First-principles data

According to DFT-LDA, CoCuAl (space group P21/m) has a calculated band gap of 0.00 eV. According to HSE, a (0001) film of La2Pt6Zn (about 12 Å thick (on the ordered crystal's own axes), with Pd for the outermost Pt) has a calculated band gap of 0.00 eV. At the PBEsol+DMFT level, Pt4Ni3Pd3Cu2 (space group I4/mmm) shows a calculated band gap of 0.00 eV. According to r2SCAN-L, Pt3S4 (space group Pm-3n) has a calculated band gap of 0.00 eV. According to HSE06@PBE, the (100) face of monoclinic TeSe5 (space group No. 5) (10.5 Å thick) has a calculated band gap of 1.32 eV. At the HSE12s level, the (100) face of orthorhombic RhPt2B (space group No. 59) (4.2 Å thick) shows a calculated band gap of 0.00 eV. According to HSE06+D3, trigonal Li2H6PtO6 (space group No. 147) has a calculated band gap of 4.60 eV. At the HSE level, the (001) face of orthorhombic SrMgGe (space group No. 62) (12.7 Å thick) shows a calculated band gap of 0.24 eV.